With LDA, we obtain for monoclinic gallium sesquioxide(100) (11.9 Å thick film) an ionization potential of 7.36 eV.
With vdW-DF-C09, we obtain for Al2 N1 P1(11-20) (No. 156) (3.4 Å thick film) an ionization potential of 5.65 eV.
Calculations on the (010) surface of Cd3ZnS2Se2 (Cm) (8.4 Å film) with LDA yield an ionization potential of 5.96 eV.
With PBEsol, we obtain for zinc-blende aluminum monophosphide(110) (No. 216) (11.6 Å thick film) an ionization potential of 5.74 eV.
With revPBE+D3(BJ), we obtain for the (110) surface of InAlSb2 (I-42d) (6.7 Å film) an ionization potential of 4.54 eV.
Calculations on Al3 As1 Sb2(11-20) (No. 156) (6.4 Å thick film) with HSE06@PBE yield an ionization potential of 5.39 eV.
Calculations on Pb4 Se5 Sn1(11-20) (No. 166) (6.6 Å thick film) with PBE yield an ionization potential of 4.04 eV.
Calculations on Bi1 Cu1 O1 Se1(100) (No. 129) (7.9 Å thick film) with HSEsol yield an ionization potential of 4.94 eV.
Calculations on zinc-blende aluminium arsenide(110) (No. 216) (10.0 Å thick film) with r2SCAN+D3(BJ) yield an ionization potential of 5.62 eV. Experiment gives AlAs (F-43m) an ionisation energy of 6 eV.
With LDA+U, we obtain for thortveitite-type zinc pyrovanadate(110) (10.1 Å thick film) an ionization potential of 7.78 eV.
Calculations on the (110) surface of stishovite (SiO2) (P42/mnm) (8.8 Å film) with PBE yield an ionization potential of 7.65 eV. In the lab, SiO2 (amorphous) shows an ionisation energy of 9.4 eV.
With HSE06@PBE, we obtain for a (110)-oriented surface of hafnium(IV) silicate (HfSiO4) (No. 141) (11.6 Å thick film) an ionization potential of 9.19 eV.
With PBE+D3(BJ), we obtain for a two-dimensional (2D) nanosheet of Ga1 In1 S1 Se1 (No. 160) (thickness of 2 layers) (remark: doubtful) an ionization potential of 5.82 eV.
Calculations on Al1 N4 Sc3(11-20) (No. 166) (6.3 Å thick film) with r2SCAN yield an ionization potential of 3.85 eV.
Calculations on Cd2 P2 Sr1(0001) (No. 164) (22.0 Å thick film) with WC yield an ionization potential of 4.26 eV.
Calculations on a two-dimensional (2D) nanosheet of brucite-type CdH2O2 (thickness of 4 layers) with r2SCAN+rVV10 yield an ionization potential of 4.48 eV.